DFT results

compound & system & functional & remark & E$_{mix}$ (reference: GeP and SiP sheets of the same type) [meV atom⁻¹] \\
\hline
Ge1 P3 Si2 & free-standing 2D crystal & PBEsol & doubtful: it includes the strain energy of another functional's geometry & 6.099 \\